Computed values

At the harmonic transition-state theory on RPBE//rev-vdW-DF2 level, the surface reaction MoO₂I₂_ads → MoO₂I_ads + I_ads on single-crystal Mo(111) (remark: it probably has a faster way to split) shows a log10 of the reactive sticking coefficient at 300 °C of 0.0.
At the harmonic transition-state theory on optB88-vdW//rev-vdW-DF2 level, the reaction CH3CH2OH* → CH3CHOH* + H* on Ru(0001) precovered with 1.3 dmpd per nm² (1.59 nm² cell, dmpd: 2,4-dimethylpentadienyl) (remark: the same calculation in rev-vdW-DF2 missed its lab check on clean surfaces' barriers; any barrier to entering the layer is left out) shows a log10 γ (reaction probability per gas-phase collision with the surface, no blocking by the layer, 300 °C) of -3.5.